DFT results

A (0001) film of NbC (about 9 Å thick) was studied in WC, where its vacuum work function equals 3.4 eV.
H_i^{×} in rhombohedral copper scandium oxide (28 atoms/cell) was studied in GGA-PBE, where its maximum host-atom displacement equals 0.149 angstrom.